[DFT (r2SCAN)] amorphous InGaZnO4 cooled from the melt at 270 K/ps, O atom (bonded to 3 In and 1 Zn; 3.86 Å from the defect) at interstitial H (charge +1; as a hydroxyl; nearest metals Zn at 2.4 Å, Zn at 2.5 Å, Ga at 2.6 Å, In at 2.8 Å and Zn at 2.8 Å) (remark: such values missed their lab check; a learned potential made the glass; includes a lasting rearrangement of the glass): ¹⁷O C_Q = 2.41 MHz, quadrupolar asymmetry parameter ηQ = 0.83